First-principles data

monoclinic hafnium dioxide, complex formed by an interstitial fluorine atom and an interstitial hydrogen atom, C1 geometry, q = +1
functional: HSE06 at r²SCAN's lattice
H–O bond length at the defect: 0.969 Å
d(H···O) from the defect H to the closest acceptor it faces: 1.829 Å
smallest bond length r(F–O) at the defect centre: 2.112 Å

HZO (HfZrO4) (Pc, no. 7), complex formed by silicon at the hafnium position and an interstitial hydrogen atom, polar orthorhombic phase, alternating Hf and Zr (001) layers, charge state +1, C1 symmetry
functional: HSE06 at r²SCAN's lattice
remark: the structure may be metastable in r2SCAN
H–O bond length at the defect: 0.971 Å
d(H···O) from the defect H to the closest acceptor it faces: 1.904 Å
mean separation of the defect's silicon atom from 5 neighbouring oxygen atoms: 1.814 Å

IGZO (InGaZnO4) (P2/m, no. 10), complex formed by a gallium vacancy defect and an interstitial hydrogen atom, row-ordered Ga/Zn, charge state -2, Cs symmetry
functional: PBEsol at r²SCAN's lattice
H–O bond length at the defect: 1.003 Å
d(H···O) from the defect H to the closest acceptor it faces: 1.981 Å

low quartz (silicon dioxide), complex formed by a silicon vacancy defect and an interstitial hydrogen atom, C1 geometry, q = +1
functional: RPBE at r²SCAN's lattice
remark: further local modes may be missing; may depend on the cell's size and k-points
H–O bond length at the defect: 0.967 Å
d(H···O) from the defect H to the closest acceptor it faces: 2.12 Å
length of the defect's O-O bond: 1.221 Å

alpha-aluminium oxide, complex formed by calcium at the aluminum position and an interstitial hydrogen atom, C1 geometry, q = +2
functional: PBEsol at r²SCAN's lattice
H–O bond length at the defect: 1.012 Å
d(H···O) from the defect H to the closest acceptor it faces: 1.697 Å

monoclinic zirconium oxide, complex formed by hafnium at the zirconium position and an interstitial hydrogen atom, C1 geometry, q = +1
functional: r²SCAN
H–O bond length at the defect: 0.978 Å
d(H···O) from the defect H to the closest acceptor it faces: 1.948 Å
net integrated spin magnetization: 0 μB

monoclinic gallia, complex formed by beryllium at the gallium position and an interstitial hydrogen atom, net charge +1, gallium site of coordination number 4, defect symmetry C1
functional: HSE06 at r²SCAN's lattice
H–O bond length at the defect: 0.967 Å
d(H···O) from the defect H to the closest acceptor it faces: 2.158 Å
smallest bond length r(Be–O) at the defect centre: 1.582 Å